Simulation summary

- NiRuMoW (Pmmm): WC density of states within about 0.2 eV of the Fermi level 0.596 states/eV per atom, mean Fermi velocity 4.938 10⁵ m/s
- NbTiGeC (P$\bar{6}$m2): r²SCAN density 6.789 g/cm³, mean distance to the nearest neighbour 2.298 Å, lattice constant a 3.133 Å, lattice constant c 12.97 Å, mean distance from the Ge site to its 12 nearest neighbours 2.935 Å
- Fe$_{2}$BaPAs (I4mm), +1.5% uniaxial strain along [100]: MS-PBEl volume 18.7 Å³/atom
- Co$_{5}$Zr (F$\bar{4}$3m): GGA-PBEsol bulk modulus 209 GPa
- GaPtNb (F$\bar{4}$3m): GGA-PBEsol shear modulus (Hill average) 72.06 GPa, Young's modulus (Hill average) 191.2 GPa, elastic constant C11 251.0 GPa, elastic constant C12 150.9 GPa, elastic constant C44 91.98 GPa
- IrTaGe (F$\bar{4}$3m), -1% biaxial strain in the (110) plane: GGA-PBEsol volume 17.5 Å³/atom
- Mo$_{3}$V$_{5}$ (P4/mmm): HSE lowest optical phonon at the zone centre (negative if imaginary) -88.93 cm⁻¹
- Ge$_{2}$Si$_{3}$C$_{3}$ (P3m1), +4.5% shear strain between [11-20] and [1-100]: PET-OMAD-S (machine-learned potential) (remark: without LO-TO splitting) highest zone-center phonon frequency 798 cm-1
- Ni$_{3}$FeZr$_{8}$ (P422): GGA-PBEsol longitudinal speed of sound in a polycrystal 4.662 km/s, transverse speed of sound in a polycrystal 1.872 km/s, elastic Debye temperature 242.1 K
- TaLaSrBaO$_{6}$ (R3): r²SCAN mean electronic relative permittivity 4.196, long-wavelength refractive index (mean over directions) 2.048, birefringence (extraordinary less ordinary index) -0.028
- Ni5PtCu4Ga2 (C2/m): HSEsol (remark: doubtful: it relaxed to a cell whose proportions differ from the given one's by over 8%) density of states within about 0.4 eV of the Fermi level 0.280 states/eV per atom, energy of mixing from Ni3Cu2Ga and Pt3Cu2Ga in the Cmmm structure 21.61 meV/atom
- ZnAu (P2$_{1}$3): r²SCAN lattice constant a 5.027 Å, density 13.72 g/cm³, mean distance to the nearest neighbour 2.666 Å
- SrZn5 (P6/mmm): r2SCAN+rVV10+SOC formation energy -0.23 eV/atom
- Ag$_{3}$Zn$_{3}$Au$_{2}$La$_{4}$ (Fmm2): r2SCAN+SOC (remark: doubtful: it includes the strain energy of another functional's geometry) energy of mixing from La2AuAg3 and La2AuZn3 in the Pmm2 structure -14.93 meV/atom
- Ga$_{2}$IrSc (Cmcm): GGA-PBEsol volume 16.4 Å³/atom
- AlTe (R3m), at 1.5 GPa: B3LYP calculated band gap 1.85 eV
- MoSi2-type PdTi$_{2}$ (I4/mmm): LDA density of states within about 0.2 eV of the Fermi level 0.614 states/eV per atom, mean Fermi velocity 4.151 10⁵ m/s
- GeSnO4 (Pmmm): CAM-B3LYP calculated band gap 5.85 eV
- PdZrSi (P$\bar{6}$m2): r²SCAN density 7.488 g/cm³, mean distance to the nearest neighbour 2.609 Å, lattice constant a 4.241 Å, lattice constant c 3.213 Å, mean distance from the Zr site to its 14 nearest neighbours 2.969 Å
- KAgH$_{2}$ (R3m): r2SCAN+D4 mean electron effective mass 0.41 m_e
- AuKBaF$_{6}$ (C2): HSE03 mean electron effective mass 4.62 m_e
- ZrZnF$_{6}$ (R$\bar{3}$), -0.8% uniaxial strain along [0001]: GGA-PBEsol (remark: without LO-TO splitting) highest zone-center phonon frequency 654 cm-1
- CsClI$_{6}$ (R$\bar{3}$m): GGA-PBEsol lowest optical phonon at the zone centre (negative if imaginary) -72.88 cm⁻¹
- ZnY2O4 (Fd-3m): OFR2 volume 14.0 Å³/atom